Simulation summary

With hybrid DFT (HSE06), we obtain for interstitial H near the interface of SiO2 on the polar faces of 4H-SiC (model 3) (1.4 Å into the amorphous SiO2 from interface 1, the Si face, (0001), of 4H-SiC against SiO2, bonded to 1 C at charge +1, bonded to 1 C at charge -1) (remark: one site in one model; its rebonding leaves an atom further out short of a bond; this method missed its lab check; includes rebonding) a vertical 0-to--1 level measured from the valence band maximum of 4H-SiC of 3.50 eV, a lattice relaxation energy following the vertical 0 → -1 transition of 0.73 eV, a vertical -1-to-0 level measured from the valence band maximum of 4H-SiC of 1.67 eV, a lattice relaxation energy following the vertical -1 → 0 transition of 1.10 eV and a mass-weighted displacement ΔQ between charge states 0 and -1 of 2.9 amu^½ Å.